Computed values

Compound, Space group, experiment, Functional, Heat of formation [eV/atom]
SnPdLa, "P-62m, hexagonal", -, r2SCAN meta-GGA, -0.98
Mg2NbN3, P21/c, -, r2SCAN meta-GGA, -1.23
CdCu2SiSeS3, "Cm, monoclinic", -, r2SCAN meta-GGA, -0.59
trigonal Se, -, "Se (amorphous, vitreous): formation enthalpy = 5 kJ/mol, or 0.052 eV/atom (298 K)", r2SCAN meta-GGA, 0.00
paraelectric Sn2P2S6, -, -, r2SCAN+rVV10, -0.42
ZnAg2Rb2, "R-3m, rhombohedral", -, r2SCAN meta-GGA, 0.00
In3Zr10Sb3, "P-62m, hexagonal", -, r2SCAN meta-GGA, -0.61
RuSrO4, "I41/a, tetragonal", -, r2SCAN meta-GGA, -1.81
VBO4, "C2221, orthorhombic", -, r2SCAN meta-GGA, -2.48
CsGeB3O7, "Pna21, orthorhombic", -, r2SCAN meta-GGA, -2.40
Rh6Sn4B, P63/mmc, -, r2SCAN meta-GGA, -0.51
Lu2Ru2O7, Fd-3m, -, r2SCAN meta-GGA, -2.42
Pb4GeTeS4, "R3m, rhombohedral", -, r2SCAN+rVV10, -0.52
AgOF, "P21/c, monoclinic", -, r2SCAN meta-GGA, -0.57
ScAlGe, Cmcm, -, r2SCAN meta-GGA, -0.64
PdSeO4, C2/c, -, HSE06+D3, -0.50
AlInAg2O4, "P-3m1, trigonal", -, r2SCAN meta-GGA, -1.61
BiZrMg, "P4/nmm, tetragonal", -, r2SCAN+rVV10, -0.45
C40 TaSi2, "P6422, hexagonal", formation enthalpy = -28 kcal/mol (C40), r2SCAN meta-GGA, -0.45
InBiS2, "P21/m, monoclinic", -, r2SCAN+rVV10, -0.56
Na2Ge(OH)6, P-3, -, r2SCAN meta-GGA, -1.43
CdAlON, Pmc21, -, r2SCAN meta-GGA, -1.48
VCaSi2O6, "C2/c, monoclinic", -, r2SCAN+U, -3.07
InGeO3, C2/m, -, r2SCAN meta-GGA, -1.74